Computed values

[Cu(C4H13N3)(H2O)]⁺ in aqueous solution, roughly tetrahedral, singlet, ligand bound by 3 amine N; ligand, in any protonation state: diethylenetriamine
functional: B3LYP-D4/C-PCM with no outer waters
shortest bond length from Cu to the ligand's amine N: 2.046 Å
longest bond length from Cu to the ligand's amine N: 2.293 Å
bond length R(Cu–OH₂): 2.253 Å